Simulation summary

Q: What does optB88-vdW on rev-vdW-DF2 geometries give for an ordered monolayer of the amine C6H7N (R-NH2 → RNH2*, R = phenyl) on clean α-Al2O3(0001) surface (packing density 5.11 molecules/nm², 2 per supercell) (remark: this kind of calculation missed its lab check; such changes were mostly too negative)?
A: The vacuum level shift ΔE_vac on coating, excluding band bending is -3.21 eV.

Task: estimate the ωB97M-V//ωB97X-D3(BJ) result for the gas-phase dissociative electron attachment e⁻ + TaCl(NH2) → TaCl⁻ + NH2 (remark: not checked against measurements; a ground state's spin is unsure; spin-contaminated).
Answer: minimum energy thermochemically required for the reaction at 0 K 3.47 eV

Q: What does transition-state theory on rev-vdW-DF2//r2SCAN+rVV10 give for the reaction O-H* + GaEt3 → O-GaEt2* + C2H6 (first ligand exchange) on hydroxylated rutile SnO2(110), with 4.7 terminal OH and 4.7 bridging OH per nm² (1.29 nm² cell) (remark: r2SCAN+rVV10 missed its lab check on barriers; other bonds change too; sensitive to the slab's thickness)?
A: The log10 of the rate constant in s⁻¹ from the adsorbed state at 100 °C is 7.4, the log10 of the rate constant in s⁻¹ from the adsorbed state at 200 °C is 8.5, the log10 of the rate constant in s⁻¹ from the adsorbed state at 300 °C is 9.3 and the log10 of the rate constant in s⁻¹ from the adsorbed state at 400 °C is 9.8.

Task: estimate the DFT-r2SCAN result for an O atom (bonded to 1 In and 2 Zn; 2.83 Å from the defect) at interstitial H (charge -1; as a hydroxyl; nearest metals Zn at 2.4 Å, In at 2.4 Å, In at 2.8 Å, Zn at 3.0 Å and In at 3.0 Å) in a-In-Zn-O (cation ratio In:Zn = 1:2) (remark: such values missed their lab check; a learned potential made the glass; it may ionize in a larger cell; metals trap two of the electrons, and in HSE06 such forms are almost never as stable as charge +1).
Answer: electric quadrupole coupling constant C_Q of the O-17 nucleus 5.11 MHz and electric field gradient asymmetry parameter 0.27

Task: estimate the optB88-vdW//rev-vdW-DF2 result for the loss of one Cl atom from adsorbed AlH3Cl to the Ir(111) surface, leaving AlH3* and Cl* (remark: this method puts whole depositions too far uphill; a bond is so stretched that an adsorbate may be little more than its pieces).
Answer: energy of reaction with all species adsorbed separately 1.04 eV

Task: estimate the rev-vdW-DF2 result for freestanding 1T-PtS2 monolayer with one Sb adatom (remark: not checked against measurements).
Answer: binding energy of the free neutral atom to the sheet (positive if bound) 1.33 eV

Task: estimate the LC-ωPBE result for the •Ge≡Ge3 defect near the GeO2/Ge(001) interface (1.5 Å into the Ge from interface 2, total charge 0, reaction: Ge• + HF → Ge-F + H) (remark: one path at one site in one model; the released atom ends up bonded, not free; the reactants have a lower arrangement; not checked against measurements).
Answer: formation energy of the initial state from the neutral dangling bond and gas-phase HF 0.10 eV

Task: estimate the LAK result for N_i in a supercell of a-Al2O3 between TaN(001) electrode slabs with an added 4.8 O per nm² (in the outermost electrode plane at interface 1, 8.0×10¹³ cm⁻²) (remark: one site in one model; not checked against measurements).
Answer: formation energy with E_F at the electrode Fermi level, relative to N2 molecules 1.16 eV